Computed values

Cs2K2CdP2 (space group No. 166), neutral potassium-on-cesium antisite, 49-site supercell, all Δμ = 0 relative to the elemental phases / rev-vdW-DF2 (remark: doubtful: it includes the strain energy of another functional's geometry) / formation energy: 0.10 eV
TaNbO5 (space group No. 9) / HSE06 / computed widest gap near the Fermi level: 4.395 eV / computed gap between filled and empty levels: 4.395 eV
CuInSn (space group No. 216), (110) facet, thickness t = 4.5 Å / HSE06 (remark: doubtful) / density of states within about 0.2 eV of the Fermi level: 0.236 states/eV per atom
In2SeS (space group No. 31), (110) facet, thickness t = 7.6 Å / r2SCAN / surface energy: 0.40 J/m²